First-principles data

r2SCAN meta-GGA run on K3Co(CN)6 [P21/c] finished: mean LO phonon frequency ω_LO = 19 meV